DFT results

- ordered inverse spinel Zn<sub>2</sub>TiO<sub>4</sub>, Se-on-O substitution (next to 1 Ti and 3 Zn), site fraction 1/16: r²SCAN substitution energy 3.9 eV
- orthorhombic Co<sub>3</sub>Ni<sub>3</sub>Si<sub>4</sub> (Pmm2): r²SCAN+rVV10 N(E) within ~0.4 eV of E<sub>F</sub> 0.548 states/eV per atom, DOS spin polarization near E<sub>F</sub> -19.87 %, highest spin moment of any atom 1.301 Bohr magnetons
- rhombohedral CsInBr<sub>3</sub> (R-3), Al-on-In substitution (site 1 of 2), site fraction 1/6: GGA-PBEsol substitution energy -0.9 eV
- monoclinic Al<sub>2</sub>S<sub>3</sub>(100) surface (C2/m), 7.4 Å thick film: HSE computed E<sub>g</sub> (direct) 2.789 eV; vs observed: bulk Al2S3 (α, P61): band gap = 4.1 eV (300 K)
- monoclinic SrAu<sub>3</sub>Si<sub>2</sub> (C2/m): HISS computed E<sub>gap</sub> 0.0 eV
- trigonal W<sub>2</sub>TiMoS<sub>8</sub> (P3m1), neutral interstitial H atom, 48 atoms per supercell, pure elements as reference: rVV10 formation enthalpy 0.1 eV
- trigonal RbKZn<sub>2</sub>P<sub>2</sub>(11-20) surface (P-3m1), 4.0 Å thick film: r²SCAN+rVV10 E<sub>surf</sub> 0.6 J/m^2
- NbIr, (001) thin film, ~10 Å thick, outermost Nb replaced by Hf: HSE work function φ 4.1 eV
- tetragonal Y<sub>4</sub>RuNi<sub>3</sub>(110) surface (P4/mmm), 7.1 Å thick film: r²SCAN+rVV10 (remark: doubtful: it includes the strain energy of another functional's geometry) E<sub>surf</sub> 1.6 J/m^2
- tetragonal ZrNi<sub>2</sub>Si<sub>2</sub> (I4/mmm), Ga-on-Si substitution, 5.56% Ga-doped: mTASK N(E) within ~0.4 eV of E<sub>F</sub> 0.524 states/eV per atom
- Au4Cu (I4/mmm), Pt substituting for Au (next to 8 Au and 4 Cu), 1 in 20: r²SCAN cell parameter a 2.873 Å, unit cell dimension c 19.65 Å, average distance from the dopant site to its 12 nearest neighbors 2.802 Å, change in cell volume per atom -0.711 %
- monoclinic Co<sub>2</sub>Pt<sub>3</sub>Ni<sub>4</sub>(100) surface (C2/m), 10.4 Å thick film: HISS computed E<sub>gap</sub> 0.0 eV
- orthorhombic TaRuCoPt (Pmmm), Rh-on-Co substitution, site fraction 1/8: LDA N(E) within ~0.4 eV of E<sub>F</sub> 0.777 states/eV per atom
- tetragonal TiNb<sub>4</sub>Ge<sub>3</sub> (I4/mcm): r²SCAN computed E<sub>gap</sub> 0.0 eV
- tetragonal TiTaCo<sub>2</sub>Al<sub>4</sub> (P4mm), Zn-on-Al substitution (next to 4 Co and 4 Ti), 25% Zn-doped: LDA N(E) within ~0.4 eV of E<sub>F</sub> 0.717 states/eV per atom
- rhombohedral Ba<sub>2</sub>AgSi(11-20) surface (R3m), 9.1 Å thick film: r²SCAN+SOC N(E) within ~0.2 eV of E<sub>F</sub> 0.621 states/eV per atom
- InGa7Se4S4 (Pm), neutral Ga interstitial, 32-atom cell, from the pure elements: PET-OMat-S (machine-learned potential) (remark: doubtful: it includes the strain energy of another functional's geometry) formation enthalpy 1.2 eV
- TiI2O7 (Cmc21): HSE computed largest eigenvalue gap in the neighborhood of the Fermi level 3.519 eV, computed energy separation between the highest filled and lowest empty states 3.519 eV
- rhombohedral HfTi<sub>3</sub>C<sub>2</sub>N<sub>2</sub> (R-3m), neutral Ti monovacancy (next to 3 C and 3 N), 32 atoms per supercell, pure elements as reference: r²SCAN+D3(BJ) formation enthalpy 6.5 eV
- tetragonal KCaAs(100) surface (P4/nmm), 12.7 Å thick film: r²SCAN E<sub>vac</sub> − E<sub>VBM</sub> 3.5 eV
- CaAl2Si2 (P63/mmc), Ge substituting for Si, 1 in 12: SOGGA (remark: doubtful: it includes the strain energy of another functional's geometry) substitution energy -0.2 eV
- monoclinic Sn<sub>2</sub>OF<sub>5</sub> (C2/m), S-on-O substitution, site fraction 1/4: GGA-PBEsol substitution energy 2.9 eV
- monoclinic Mn<sub>2</sub>Cr<sub>3</sub>WB<sub>8</sub> (C2): PET-OMat-S (machine-learned potential) cell volume per atom 8 Å3/atom
- Ni2Ge (P63/mmc), Pd substituting for Ge, 1 in 12: HSE12s N(E) within ~0.4 eV of E<sub>F</sub> 0.378 states/eV per atom